Simulation summary

Task: estimate the r2SCAN result for tetragonal SnGdC [P4/nmm] (remark: without LO-TO splitting).
Answer: top optical phonon 482 cm-1

Q: What does SOGGA give for tetragonal GaAuTe2 [I-42d] (remark: without LO-TO splitting)?
A: The top optical phonon is 203 cm-1.

Task: estimate the rVV10 result for MoV2S6 [R-3].
Answer: density of states within about 0.2 eV of the Fermi level 0.628 states/eV per atom, shear modulus (Hill average) 32.04 GPa, Young's modulus (Hill average) 79.30 GPa, elastic constant C11 165.9 GPa, elastic constant C12 25.04 GPa and elastic constant C13 22.99 GPa

Task: estimate the r2SCAN result for tetragonal KRb3Se2 [P-4m2].
Answer: volume 42.1 Å³/atom

Q: What does r2SCAN give for cubic CdCa3F8 [Pm-3m]?
A: The highest zone-centre vibration of the computed cell is 403.0 cm⁻¹ and the energy of mixing from CaF2 and CdF2 in the Fm-3m structure is 1.888 meV/atom.

Task: estimate the r2SCAN result for triclinic AlGaCdSSe3 [P1].
Answer: mean electron mass 0.21 m_e

Q: What does PBEsol give for orthorhombic AlCuNi [Cmcm] (+2.4% biaxial strain in the (010) plane) (remark: without LO-TO splitting)?
A: The top optical phonon is 344 cm-1.

Q: What does PET-MAD-S 1.6 (machine-learned potential) give for rhombohedral TiHf2N2 [R-3m] (remark: without LO-TO splitting)?
A: The top optical phonon is 540 cm-1.

Task: estimate the PBEsol result for rhombohedral NiPt2CoSi2 [R3m].
Answer: computed band gap 0.00 eV

Task: estimate the r2SCAN result for orthorhombic NbZrSi [Ima2] (on the lattice of ZrWSi).
Answer: phonon-limited resistivity at 300 K 24.7 μΩ cm

Q: What does HSE06 give for orthorhombic Ca2NaKCl2Br4 [Amm2]?
A: The bulk modulus is 18 GPa.

Q: What does MACE-MPA-0 (machine-learned potential) give for BaSrCa2P2O [I4mm] (+1% uniaxial strain along [001], other dimensions held) (remark: without LO-TO splitting)?
A: The top optical phonon is 378 cm-1.